Simulation summary

Calculations on CaScPt2Zn2 (space group P-3m1) with DFT-r2SCAN yield an electric field gradient Vzz at Pt of 18.9 ×10²¹ V/m² and a η of the EFG at Pt of 0.00.
Calculations on Sr4Pt2Bi5 (space group P2/m) with r2SCAN+rVV10 yield an electric field gradient Vzz at Pt of 28.1 ×10²¹ V/m² and a η of the EFG at Pt of 0.54.
Calculations on HgScI3 (space group C2/m) with r2SCAN+rVV10 yield an electric field gradient Vzz at Hg of 2.07 ×10²¹ V/m², a η of the EFG at Hg of 0.16, an unsigned quadrupole coupling constant (QCC) of Hg of 19.4 MHz and a position of the highest-frequency peak in the mercury NQR spectrum of 9.73 MHz.
With DFT-r2SCAN, we obtain for Ca2La3Ir2 (space group C2/m) an electric field gradient Vzz at Ir of -11.1 ×10²¹ V/m² and a η of the EFG at Ir of 0.03.
With DFT-r2SCAN, we obtain for Ba2PtZn7 (space group P-4m2) an electric field gradient Vzz at Pt of 10.0 ×10²¹ V/m² and a η of the EFG at Pt of 0.00.
With DFT-r2SCAN, we obtain for ZnIrTeO6 (space group P-31c) an electric field gradient Vzz at Ir of -24.4 ×10²¹ V/m² and a η of the EFG at Ir of 0.54.
Calculations on BaSrAuGe3 (space group Fmmm) with DFT-r2SCAN yield an electric field gradient Vzz at Au of 30.3 ×10²¹ V/m², a η of the EFG at Au of 0.05, an unsigned quadrupole coupling constant (QCC) of Au of 401 MHz and a position of the highest-frequency peak in the gold NQR spectrum of 200 MHz.
Calculations on KOsF8 (space group P4/nmm) with DFT-r2SCAN yield an electric field gradient Vzz at Os of -19.4 ×10²¹ V/m² and a η of the EFG at Os of 0.00.